- the reaction MoOI* → MoO* + I* on Mo(321): rev-vdW-DF2 (remark: this method puts whole depositions too far uphill) ΔE of reaction with adsorbates at infinite separation -0.04 eV
- SiGe (F-43m) with Ga on 0.926% of the Si sites (2.2×10²⁰ cm⁻³), ordered alloy, periodic array of neutral dopants, at the undoped r2SCAN lattice, no spin-orbit coupling: DFT (r2SCAN) (remark: not checked against measurements) scattering potential of the dopant for valence band holes (product of cell volume and r.m.s. matrix element, wave vector change 0.38 Å⁻¹, 0.14 eV from the band edge) 95 eV Å³
- one Mn atom on substrate-free monolayer 1H-MoSe$_{2}$ with an isolated O_Se point defect in the top Se sublayer: r2SCAN+rVV10 (remark: not checked against measurements; assumes that the spin changes freely) top-to-bottom penetration barrier (E$_{b}$) from the as-landed adsorbed state 2.39 eV, activation energy for passing through the sheet from below, starting from the landing site 1.76 eV
- BF3 adsorbed on bare bixbyite Y2O3(111), coverage 0.52 per nm², intact: r2SCAN+rVV10 (remark: not checked against measurements) E$_{ads}$ (negative for stable adsorption) -2.94 eV
- hydroxylated monoclinic HfO2(-111), with 2.3 terminal OH and 2.3 bridging OH per nm², reaction MoO2Cl2 → MoO2Cl* + Cl*, 1.31 nm² cell: HSE06-D3(BJ)//r2SCAN+rVV10 (remark: not checked against measurements; other bonds change too) reaction energy with the products still adsorbed, referenced to the separated reactants -2.32 eV
- Zn/Hf co-substituted wurtzite AlN with cation-site fractions of 12.5% Zn and 12.5% Hf, stress-free, one quasi-random Al36Zn6Hf6N48 cell: DFT (r2SCAN) (remark: the same calculation in HSE06 missed its lab check) theoretical electronic band gap (counting any defect levels) 2.31 eV
- extra O atom at an interstitial site in a stack of monoclinic HfO$_{2}$(010) between Pt(111) electrodes, 9.6 Å from the electrode's outer plane at interface 2, in the monoclinic HfO2, 9.4×10¹³ per cm²: DFT (r2SCAN) (remark: one site in one model; a lone defect's would differ; only one void was searched; not checked against measurements) defect formation energy at the electrode Fermi level, referenced to O$_{2}$ molecules 0.50 eV
- the gas-phase dissociation SiPhF2 → SiPhF + F: ωB97M-V//ωB97X-D3(BJ) (remark: not checked against measurements) bond dissociation energy at 0 K 4.88 eV
- a 3-atom Sb cluster on α-cristobalite SiO2(101) with 4.9 single silanols per nm², lowest form found, unreacted with the surface: rev-vdW-DF2 (remark: the same calculation in r2SCAN+rVV10 missed its lab check; the flat form isn't level) energy gain per atom on clustering of isolated adatoms (positive if clustering is favourable) 1.86 eV, detachment energy of one atom to an isolated adatom 2.27 eV, energy released per atom on forming the adsorbed cluster from free gas-phase atoms (positive if exothermic) 2.05 eV
- interstitial B at the MoSi$_{2}$(110)/TaN(0001) coincidence interface (tetragonal MoSi$_{2}$, Ta-terminated WC-type TaN), one solute atom per 0.71 nm², matched at 4:9 surface cells, rotated by 0.1°, TaN strained by 2.8% and 2.5%: RPBE (remark: the same calculation in r2SCAN missed its lab check; an idealized interface, with no sites tried inside the TaN; the conductor would break within itself first) Rice-Wang ΔW$_{sep}$ per solute, solute retained on the cleaved TaN surface (< 0 embrittling) -0.54 eV
- an O vacancy near the interface of Al2O3 on 4H-SiC(0001), 5.9 Å into the amorphous Al2O3 from interface 1, the Si face, (0001), of 4H-SiC against Al2O3, at a site bonded to 3 Al: hybrid DFT (HSE06) (remark: one site in one model; includes a wider rearrangement of the stack; not converged with the cell's size; a lower structure may be missing; this method missed its lab check) Hubbard U of the defect level, U_eff, with q = +1 as the middle charge state -0.68 eV
- a-InGaZnO (In:Ga:Zn = 10:1:1), O atom (bonded to 3 In and 1 Zn at 2.12 to 2.32 Å), defect-free, quenched sample 1: DFT (r2SCAN) (remark: such values missed their lab check; a learned potential made the glass; the sign means little, as η is near 1) ¹⁷O quadrupolar coupling constant C_Q 2.23 MHz, asymmetry parameter of the nuclear quadrupole interaction 0.95
- adsorbed Al(Me-amd)(CH$_{3}$) on RhAl(110) with Al/Rh termination, Me-amd: N,N'-dimethylacetamidinate: rev-vdW-DF2 r(C–C) within the adsorbate 1.49 Å
- diamond cubic Si [Fd-3m], Sn on Si's site next to interstitial Fe, charge +1, spin 3/2, about C2v symmetry, nucleus: Si with 4 Si at 2.35 to 2.36 Å, 4.77 Å from the atom with the most spin, mean of 2 alike: hybrid DFT (HSE06) (remark: the isotropic part lacks core polarization) ²⁹Si principal hyperfine coupling constant (smallest in magnitude) 2.54 MHz, middle principal silicon-29 HFC value by magnitude 2.72 MHz, silicon-29 hyperfine interaction along the principal axis of strongest coupling 2.79 MHz
- InGaZnO$_{4}$ (amorphous, low density, 4.75 g/cm³), Zn atom (bonded to 4 O; 3.02 Å from the defect) at interstitial H (charge -1; as a hydroxyl; nearest metals Ga at 2.3 Å, Zn at 2.5 Å, Ga at 2.7 Å, Ga at 2.8 Å and Zn at 3.0 Å): DFT (r2SCAN) (remark: such values missed their lab check; a learned potential made the glass; it may ionize in a larger cell; metals trap two of the electrons, and in HSE06 such forms are almost never as stable as charge +1; includes a lasting rearrangement of the glass) C_Q (e²qQ/h) of ⁶⁷Zn -28.1 MHz, asymmetry parameter of the nuclear quadrupole interaction 0.35
- clean (100)-oriented TiN surface, MoF6 adsorbed on a full inhibitor layer of butanal (bound by butanal → C4H7O* + ½ H2; 5.6 per nm²), 1.78 nm² cell, gas at 10 Pa: transition-state theory on optB88-vdW//r2SCAN+rVV10 (remark: not checked against measurements; it binds more strongly between the inhibitors; the adsorbed precursor is ionized, so this holds only at about one per cell; with estimated vibrations) log10 of the equilibrium site occupancy (fraction of sites) by the intact molecule at 400 °C, neglecting reactions -2.0